First-principles data

## Co at the Σ17 symmetric tilt GB in fcc Cu with boundary plane (410) and tilt axis [001], 1.26 solutes per nm² of boundary
RPBE results
remark: the same calculation in r2SCAN missed its lab check; the functionals disagree on the sign
energy change on moving the solute from its most stable bulk Cu site to the most stable segregation site (negative if bound): 0.07 eV